Simulation summary

According to r²SCAN, La$_{2}$ScPd$_{9}$ (P4/mmm) has a nearest neighbours (Pd–Pd) of 2.79 Å, a nearest neighbours (Sc–Pd) of 2.79 Å and a nearest neighbours (La–Pd) of 2.93 Å.
At the r2SCAN+rVV10 level, Sr$_{3}$Y$_{3}$MgSe$_{8}$ (R$\bar{3}$m) shows a nearest neighbours (Mg–Se) of 2.82 Å, a nearest neighbours (Y–Se) of 2.87 Å and a nearest neighbours (Sr–Se) of 3.04 Å.
At the r²SCAN level, Ca$_{3}$Pd$_{4}$Si$_{2}$ (C2/m) shows a nearest neighbours (Pd–Si) of 2.34 Å and a nearest neighbours (Ca–Pd) of 2.97 Å.
According to r²SCAN, LaNiAl$_{6}$ (P4/mmm) has a nearest neighbours (Ni–Al) of 2.49 Å, a nearest neighbours (Al–Al) of 2.51 Å and a nearest neighbours (La–Al) of 3.24 Å.
According to r²SCAN, Sr$_{9}$Sn$_{3}$O$_{2}$ (P$\bar{3}$m1) has a nearest neighbours (Sr–O) of 2.55 Å and a nearest neighbours (Sr–Sn) of 3.68 Å.
According to r²SCAN, Li$_{2}$SrGeSe$_{4}$ (I$\bar{4}$2m) has a nearest neighbours (Ge–Se) of 2.36 Å, a nearest neighbours (Li–Se) of 2.59 Å and a nearest neighbours (Sr–Se) of 3.25 Å.
According to r2SCAN+rVV10, C$_{18}$H$_{26}$MgN$_{8}$O$_{10}$S$_{2}$ (P$\bar{1}$) has a nearest neighbours (O–H) of 0.97 Å, a nearest neighbours (C–H) of 1.08 Å, a nearest neighbours (C–O) of 1.25 Å, a nearest neighbours (N–N) of 1.28 Å, a nearest neighbours (C–N) of 1.33 Å and a nearest neighbours (C–C) of 1.39 Å.
At the r²SCAN level, SrNi$_{2}$Al$_{9}$ (I4$_{1}$/amd) shows a nearest neighbours (Ni–Al) of 2.53 Å, a nearest neighbours (Al–Al) of 2.61 Å and a nearest neighbours (Sr–Al) of 3.32 Å.
At the r²SCAN level, Mo$_{2}$Rh$_{6}$Pt (Fmmm) shows a nearest neighbours (Mo–Rh) of 2.67 Å and a nearest neighbours (Rh–Pt) of 2.70 Å.
According to r2SCAN+rVV10, Hf$_{4}$Bi$_{3}$Te (Pmmn) has a nearest neighbours (Hf–Te) of 2.92 Å and a nearest neighbours (Hf–Bi) of 2.98 Å.
At the r²SCAN level, BaPd$_{2}$Ge$_{2}$ (P4/nmm) shows a nearest neighbours (Pd–Ge) of 2.55 Å and a nearest neighbours (Ba–Ge) of 3.42 Å.
At the r²SCAN level, NaCeNiS3 (Cmcm) shows a nearest neighbours (Ni–S) of 2.27 Å, a nearest neighbours (Ce–S) of 2.74 Å and a nearest neighbours (Na–S) of 3.01 Å.